HSE06 predicts that Ga4BPAs4 in Imm2 has a longest Ga bond length in the first coordination shell of 2.422 Å.

r2SCAN gives Zn₂In₂GaGe in P1 (+1.6% biaxial strain in the (001) plane) a longest Ga bond length in the first coordination shell of 2.759 Å and a strain perpendicular to the (001) plane of -1.103 %.

r2SCAN gives BaRu₂Ga₅ in Immm (+0.5% biaxial strain in the (001) plane) a longest Ga bond length in the first coordination shell of 3.256 Å.

r2SCAN gives Y₃ScGa₂Se₆ in Cm (-0.8% biaxial strain in the (100) plane) a longest Ga bond length in the first coordination shell of 3.345 Å and a strain perpendicular to the (100) plane of 0.526 %.

HSE06 gives GaAl₃P₂As₂ in Amm2 a longest Ga bond length in the first coordination shell of 2.446 Å.

HSE06 predicts that Ga5Al3P8 in Amm2 (-2% uniaxial strain along [001]) has a longest Ga bond length in the first coordination shell of 2.364 Å and a mean ε_trans of 0.625 %.

r2SCAN gives Ga₃B₃As₄Bi₂ in P3m1 (+4.5% uniaxial strain along [11-20], other dimensions held) (remark: doubtful: the result may have an error that comes from the set-up or the analysis) a longest Ga bond length in the first coordination shell of 2.468 Å.

r2SCAN predicts that Cu2ZnGa2S5 in Cm (+2.4% biaxial strain in the (010) plane) has a longest Ga bond length in the first coordination shell of 2.354 Å and a strain perpendicular to the (010) plane of -1.621 %.

PBEsol gives GaAlPAs in Pmm2 (at 6 GPa) a longest Ga bond length in the first coordination shell of 2.384 Å and a relative change in volume ΔV/V0 of -6.431 %.

rev-vdW-DF2 predicts that GaAs₅ in Cc (at 4 GPa) has a longest Ga bond length in the first coordination shell of 2.638 Å and a relative change in volume ΔV/V0 of -15.21 %.